Calculated properties

Al (Fm-3m), dissolved Hf by RPBE on r2SCAN geometries (remark: the same calculation in r2SCAN missed its lab check on differences between solutes) -> equilibrium activation energy of diffusion by vacancies, from its most stable site 1.78 eV
4H-SiC (P63mc), Mg on Si's site next to P on C's site, 4H polytype, charge +1, spin 1, on the quasi-cubic site of C and the quasi-cubic site of Si, about Cs symmetry, nucleus: Si with 4 C at 1.85 to 1.88 Å, 1.85 Å from the atom with the most spin, mean of 2 alike, the higher in isotropic coupling's size of 2 such by PBEsol on HSE06 geometries (remark: the isotropic part lacks core polarization) -> isotropic ²⁹Si hyperfine coupling a 9.82 MHz, axial ²⁹Si hyperfine coupling b (A∥ = a + 2b) -0.60 MHz
Ca and Ge co-doped wurtzite GaN (12.5% and 12.5% of cation sites, respectively), stress-free, one quasi-random Ga36Ca6Ge6N48 cell by r2SCAN+rVV10 (remark: not checked against measurements) -> lattice constant a 3.246 Å, lattice constant c 5.241 Å
hydroxylated monoclinic HfO2(001) surface (7.6 bridging OH/nm²), O atom (bonded to H and C; donating an H bond to O) of intact adsorbed HCOOH, coverage 0.95 per nm² by HSE06 ΔSCF on r2SCAN+rVV10 geometries (remark: its lab check passed, but had no case like this; at best metastable, as a reacted form is lower) -> core-level O 1s binding energy (from the vacuum level of the adsorbate-free surface, calibrated to one measured line) 539.16 eV, core-level O 1s binding-energy shift (relative to the substrate's own line) 3.85 eV
amorphous-phase In2O3, In atom (bonded to 6 O at 2.10 to 2.38 Å), defect-free, quenched sample 6 by HSE06 on r2SCAN geometries (remark: such values missed their lab check, which had only other elements; a learned potential made the glass) -> quadrupole coupling C_Q of ¹¹⁵In -234 MHz
alpha-Al2O3, Ga_{Al}–Mg_{Al} pair, charge 0, spin 1/2, about C1 symmetry, nucleus: O with 4 Al at 1.88 to 2.03 Å, 2.48 Å from the atom with the most spin by HSE -> principal ¹⁷O hyperfine value (smallest in size) 5.77 MHz, principal ¹⁷O hyperfine value (middle in size) 5.87 MHz, principal ¹⁷O hyperfine value (largest in size) -70.9 MHz, core-polarization part of the isotropic ¹⁷O hyperfine coupling 21.3 MHz
amorphous phase of In-Ga-Zn-O with 2:1:1 cation stoichiometry, O atom (bonded to 3 In and 1 Ga; 3.41 Å from the defect) at an O vacancy with one H 3.4 Å away (charge -1; as H on metal; the missing O was bonded to 3 In and 1 Zn; the metals nearest to the vacant site are Ga at 1.6 Å, In at 1.7 Å, In at 2.4 Å, Zn at 3.0 Å and In at 3.6 Å) by HSE06 on r2SCAN geometries (remark: such values missed their lab check; a learned potential made the glass; metals trap two of the electrons, and in HSE06 such forms are almost never as stable as charge +1) -> quadrupole coupling C_Q of ¹⁷O 1.94 MHz
gallium zinc oxide (amorphous, 1 Ga per 5 Zn), Zn atom (bonded to 4 O; 3.10 Å from the defect) at an O vacancy with one H 2.8 Å away (charge -1; as H on metal; the missing O was bonded to 1 Ga and 2 Zn; the metals nearest to the vacant site are Zn at 1.5 Å, Ga at 1.6 Å, Zn at 1.9 Å, Zn at 3.2 Å and Zn at 3.5 Å) by r²SCAN (remark: such values missed their lab check; a learned potential made the glass; metals trap two of the electrons, and in HSE06 such forms are almost never as stable as charge +1) -> quadrupole coupling C_Q of ⁶⁷Zn -17.6 MHz, field-gradient asymmetry η 0.67
Rh(111) (clean), band of the bend of CH bonded to two C and Ru (mixed with the C-C stretch of CH bonded to two C and Ru; the 3rd highest in wavenumber of 6 such; 2 modes per cell) at the reacting site after the step RuCp2 → Ru(C5H5)* + C5H5*, 1.0 nm² cell by GGA-PBEsol (remark: such values missed their lab check in r2SCAN+rVV10; the product may have lower forms) -> harmonic wavenumber (intensity-weighted mean) 1033 cm-1
a layer of atomic H on the Ru(10-10) surface, 10.1 H atoms/nm² by rev-vdW-DF2 (remark: this method missed its lab check on pure metals) -> mean adsorption energy per H atom (H taken from gaseous ½ H2, negative if exothermic) -0.56 eV
gas-phase abstraction MoCp2Cl2 + CH3 → MoCp2Cl + CH3Cl by r2SCAN-D4//ωB97X-D3(BJ) (remark: the same calculation in ωB97M-V missed its lab check on activation energies) -> activation enthalpy at 298 K (from separated reactants, doublet path) 26.6 kJ/mol
SiO2(101) (α-cristobalite) with a surface hydroxyl density of 4.9 nm⁻² in the form of single silanols, etch step (*O)3SiF + HF(g) + NH3(g) → (*O)2SiF2 + *OH + NH3(g) (HF breaking the Si-O back bond, with NH3 as the proton's relay), 1.63 nm² cell by RPBE//r2SCAN+rVV10 (remark: r2SCAN+rVV10 missed its lab check on barriers; a better way to the gas may need less) -> overall barrier (largest rise from any state to a later one, desorption included) 1.43 eV
reaction Co(Me-amd)2* → Co(CH3NC(CH3)NCH2)(Me-amd)* + H* on Co/Si-terminated CoSi(100) precovered with 3.8 I per nm², 1.56 nm² cell, Me-amd: N,N'-dimethylacetamidinate by harmonic transition-state theory on optB88-vdW//rev-vdW-DF2 (remark: the same calculation in rev-vdW-DF2 missed its lab check on clean surfaces' barriers; the barrier may be far too high, as the path may not begin at the reactant's lowest pose; the search may have missed a lower arrangement of the layer; any barrier to entering the layer is left out; may be too fast, as any rise to the separated fragments isn't counted) -> log10 of the reaction probability per collision from the gas (300 °C, if the layer doesn't block it) 0.0
amorphous In-Ga oxide (In:Ga = 2:1), O atom (bonded to 3 In and 1 Ga; 2.87 Å from the defect) at an O vacancy holding two H (charge 0; as two H on metals; the missing O was bonded to 2 In and 2 Ga; nearest metals In at 1.9 Å, Ga at 2.1 Å, In at 2.1 Å, Ga at 2.9 Å and Ga at 3.4 Å) by r²SCAN (remark: such values missed their lab check; a learned potential made the glass; includes a lasting rearrangement of the glass) -> quadrupole coupling C_Q of ¹⁷O -2.00 MHz, field-gradient asymmetry η 0.82
bare β-Ga2O3(010), etch step (*F)(*O)2(*OH)GaF2 → the surface without it + GaF3(g) (GaF3 leaving; once the site has reacted with 3 HF), 1.37 nm² cell by rev-vdW-DF2//r2SCAN+rVV10 (remark: not checked against measurements; it's only for a move to another site; the surface is metastable, as it has a lower form) -> reaction energy (to the adsorbed products, before desorption) 0.66 eV
tetragonal (P42/nmc) Hf0.5Zr0.5O2 with Sr on 3.12% of the cation sites and compensating vacancies on 1.56% of the O sites, clamped to the polar phase's (111) plane at +2% biaxial strain, in its own lowest orientation, one quasi-random Zr16Hf15SrO63 cell by LDA (remark: the same calculation in r2SCAN+rVV10 missed its lab check; the tetragonal cell is distorted, and is tetragonal only on average) -> energy relative to the polar Pca21 film 11.4 meV per formula unit
the reaction Si3H8* → SiH3SiH2SiH2* + H* on Ru/Si-terminated CsCl-type RuSi(110) precovered with 2.1 tmm per nm², 0.97 nm² cell, tmm: trimethylenemethane by harmonic transition-state theory on RPBE//rev-vdW-DF2 (remark: the surface itself rearranges; an adsorbate has partly split) -> log10 of the backward rate constant in s⁻¹ (300 °C, per site at unit coverages) -1.7
[Te(C4H3O6)(OH)4]- (solvent: water), octahedral, singlet, ligand bound by 2 alcohol O, protonated at carboxyl O; ligand, in any protonation state: L-tartrate by B3LYP-D4/C-PCM with no outer waters -> highest harmonic wavenumber 3726 cm-1
second transition state in the aqueous cleavage of the Si-H bond of Si(SiH3)(OH)2-H (a cluster model of silicon) by F⁻ with NH4⁺, 3 further explicit waters, etchant at 1 mol/L, its parts already together, associative path; at this point: Si-H breaks and H transfer by B3LYP-D4/C-PCM -> Si-H distance (bond to the leaving group) 1.947 Å, magnitude of the imaginary frequency 1057 cm-1
gaseous AlCl2(NHtBu), name: (tert-butylamido)dichloroaluminium by CCSD(T)//ωB97X-D3(BJ) -> vertical ionization energy 9.34 eV
GaP (F-43m), Si on P's site at the P core of the perfect 60° dislocation, Burgers vector 1/2⟨110⟩, line along ⟨110⟩, glide plane (111), core structure: glide set, with a 5/7 ring and a single period, one defect per 15.4 Å of line by HSE06 on r2SCAN geometries (remark: not checked against measurements) -> most stable charge state (at the core, Fermi level at mid-gap) 1 e, most stable charge state (in the bulk, Fermi level at mid-gap) -1 e, transition level above the bulk valence band (0/-1, in the bulk) 0.14 eV
Ti substituting for Al at the Σ7 (321)[-111] symmetric tilt grain boundary in CsCl-type NiAl, substituting for Al 3.6 Å from the boundary plane, one solute atom per 0.92 nm² by r²SCAN (remark: not checked against measurements) -> segregation energy from a substitutional site in bulk NiAl (negative if bound) -0.04 eV
reaction of SiH2I2 with CH3C(O)OH to form SiH2IOC(CH3)(O) and HI in the gas phase by ωB97X-D3(BJ) -> Si-O distance (new bond in the first product) 1.68 Å, Si-O Mayer bond order (new bond in the first product) 1.10, Hirshfeld charge on the Si in the first product 0.36 e, H-I distance (new bond in the second product) 1.61 Å, H-I Mayer bond order (new bond in the second product) 0.99
surface reaction IrF6_ads → IrF5_ads + F_ads on Ir(211) with 11.0 × 10¹⁴ cm⁻² of preadsorbed F, 1.09 nm² cell by RPBE//rev-vdW-DF2 (remark: the barrier may be too high, as the path starts above the reactants' lowest state; the layer rearranges into a higher form than its reference, and a lower one may exist; a lower path, on which other bonds change too, may exist; it binds differently on the clean surface) -> energy of the transition state less that on the clean surface, both relative to the gas 4.00 eV
O interstitial close to the Si(001)/HfO2 interface, 7.1 Å into the amorphous HfO2 from interface 2, the lower (001) face of Si against HfO2, bonded to 2 Hf + 1 O at charge 0, bonded to 3 Hf at charge -2 by HISS (remark: one site in one model; one charge is only metastable; includes a wider rearrangement of the stack; not converged with the cell's size; its depth differs with its charge; the same calculation in HSE06 missed its lab check) -> transition level above valence band of Si (0/-2) -1.04 eV
monoclinic P21/c Hf0.25Zr0.75O2 with 6.25% cation-site Ba doping and 3.12% of O sites vacant for charge compensation, stress-free, one quasi-random Zr23Hf7Ba2O62 cell by GGA-PBEsol (remark: not checked against measurements) -> energy relative to the polar Pca21 phase -27.4 meV per formula unit
AlH(CH3)2* → Al(CH3)2* + H* on Ta-precovered, Al-terminated Al3Ta(110) (17.9 Ta/nm²), 1.4 nm² cell by rev-vdW-DF2 (remark: this method puts whole depositions too far uphill; it may split as it lands) -> reaction energy (each species adsorbed separately) -0.59 eV
HCOOH* → HCOO* + H* on acac-precovered Mo(110) (2.3 acac/nm²), 1.75 nm² cell, acac: acetylacetonate by optB88-vdW//rev-vdW-DF2 (remark: the same calculation in rev-vdW-DF2 missed its lab check on clean surfaces' barriers; the layer has a lower arrangement that the search missed; the clean surface's cell may differ in width) -> energy of the transition state less that on the clean surface, both relative to the gas 0.42 eV
ligand-exchange intermediate for Ti(CH3)3I(g) + Al(CH3)3(g) → Ti(CH3)4(g) + Al(CH3)2I(g), singlet, with both the old and the new bonds, off the path by ωB97X-D3(BJ) -> Ti-I distance (bond that the reaction breaks) 2.85 Å, Ti-I Mayer bond order (bond that the reaction breaks) 0.59, Al-C distance (bond that the reaction breaks) 2.03 Å, Al-C Mayer bond order (bond that the reaction breaks) 0.75, Ti-C distance (bond that the reaction forms) 2.47 Å, Ti-C Mayer bond order (bond that the reaction forms) 0.43
•Ga≡N3 defect near the interface of SiO2 on polar-face GaN, 0.7 Å into the GaN from interface 1, the Ga face, (0001), of GaN against SiO2, total charge 0, reaction: among the atoms of Ga-F + H2O, a step that breaks Ga-O, Ga-F and O-H and forms Ga-O, Ga-O and F-H by HSE (remark: one path at one site in one model; an end point may not be fully relaxed; may include a change elsewhere in the stack; not checked against measurements) -> reaction energy (final less initial state) 1.39 eV
indium gallium oxide (amorphous, 1 In per 5 Ga), O atom (neighbours Ga at 1.84 Å (which has 4 O), Ga at 1.85 Å (5 O), Ga at 1.95 Å (5 O)), defect-free, quenched sample 2, 1 eV broadening, energy scale calibrated to ZnO's measured peak by r2SCAN with half a core hole (remark: not checked against measurements; a learned potential made the glass) -> peak cross-section of the O K-edge absorption (1st of 2 peaks) 1.20 Mb, peak cross-section of the O K-edge absorption (2nd of 2 peaks) 1.07 Mb
OH-terminated amorphous InGaZnO4 (6.9 OH nm⁻²), band of the O-H stretch of OH bonded to Ga (one mode per cell) at the reacting site after the step O-HfCl3* + H2O → O-HfCl2(OH)* + HCl (earlier: HfCl4 binds at O-H and loses Cl as HCl), 1.2 nm² cell by GGA-PBEsol (remark: one small patch, and a learned potential made the glass; other bonds also changed, which the equation doesn't show; the product may have lower forms) -> mean length of the stretching bonds 0.971 Å